DFT results

We ran PET-OMat-S (machine-learned potential) on the (11-20) surface plane of rhombohedral Al5PAs4 (R3m, #160) (4.0 Å thick film) and found that its surface energy is 0.59 J/m².